DFT results

HfTaFe4 (space group F-43m), Ta_Fe^0 center, 24 atoms per supercell by HSE06 hybrid DFT => density of states within about 0.4 eV of the Fermi level 0.430 states/eV per atom, spin polarisation near the Fermi level 36.35 %, net spin moment of the cell 32.87 μB, largest spin moment on one atom 2.924 μB